{"formula": "Co20Al3B6", "sg": "Fm-3m", "xc": "r²SCAN+DMFT at 600 K with a fixed double counting", "magnetic-ion contribution to the states at the poorer edge of the DMFT gap (0 if there is no gap or a wide band sets it) [%]": 0.00, "average long-lived magnetic moment of the Co atoms from DMFT [μ_B]": 0.35}
{"formula": "CaBe2P2", "sg": "P-3m1", "xc": "DFT (r2SCAN)", "density [g/cc]": 2.49, "energy relative to competing phases [meV atom⁻¹]": -120, "E_coh per atom [eV per atom]": 4.15}
{"formula": "rock-salt SnTe", "experimental value": "formation enthalpy -59.4 kJ/mol", "xc": "r²SCAN+rVV10", "E_form [eV per atom]": -0.29}
{"formula": "RbSc2F7", "sg": "Cmmm, #65", "case": "(130) surface plane", "xc": "DFT (r2SCAN)", "specific surface energy [J m⁻²]": 0.45}